DFT results

formula, space group, case, method, remark, result
vanadium antimonate, No. 109, -, r²SCAN+U, -, volume 11.0 Å^3/atom
RhZrSbSe₅, No. 6, -, r²SCAN+rVV10, -, theoretical density 6.25 g/cc; energy above the convex hull of competing phases 47 meV atom⁻¹; cohesive energy of the solid 4.35 eV/atom; D(EF) 0.13 per eV per atom
Sr2BeSi2O7, P-421m, (100) surface, r2SCAN, -, surface energy σ 1.20 J/m²
Fe2CoSb3, P63/mmc, (11-22) surface, r2SCAN, -, surface energy σ 0.95 J/m²
Ti₂Nb₃C, No. 5, -, r2SCAN, -, ΔHf -0.35 eV/atom
WMn₂B₂, No. 38, -, r2SCAN, -, ΔHf -0.33 eV/atom
CuTiO2(TeO3), P-1, -, r²SCAN+rVV10, -, net spin moment 0.00 μB/atom
SrCdInSb₂, No. 166, -, r²SCAN+rVV10, -, bulk modulus K 43 GPa
Li₂Fe₃N₃, No. 8, -, r2SCAN, -, largest atomic magnetic moment 3.14 μB; energy gain of the FM state over the most stable alternative spin configuration -331.1 meV per magnetic atom
InRhTiO₅, No. 33, -, r²SCAN+U, -, ΔHf -2.11 eV/atom
Fr₂KSb, No. 216, -, r²SCAN+rVV10, -, rigidity modulus 6 GPa; Young's modulus E 16 GPa
Cu2O2(SeO4), P42/mcm, -, r²SCAN+rVV10, -, net spin moment 0.22 μB/atom
Ba₂Ge₂Bi, No. 31, -, r2SCAN, -, ΔHf -0.75 eV/atom
Ti3Cu3Sb4, Fdd2, -, r²SCAN+rVV10, -, ΔHf -0.13 eV/atom
TbTiVN₄, No. 62, -, r2SCAN, -, ΔHf -1.53 eV/atom
Ti₉Rh₇Bi₈, No. 216, -, r²SCAN+rVV10, the magnetic order is undecided, net spin moment 0.21 μB/atom